Crystal	Method	Remark	Se interstitial/interstitialcy migration energy, [001] direction [eV]
grain boundary diffusion of Se along the Σ5 (210)[001] symmetric tilt grain boundary in fcc Ag	RPBE	the same calculation in r2SCAN missed its lab check; may depend on the cell's width	0.58